DFT results

Crystal, Symmetry, Case, Functional, DOS near EF (about ±0.2 eV) [states/eV per atom]
Ti3Mo2Pt, P4/mmm, "(110) surface, 4.4 Å film", DFT-LDA, 1.547
TaIr2, I41/amd, "(101) surface, 7.7 Å film", r2SCAN meta-GGA, 0.681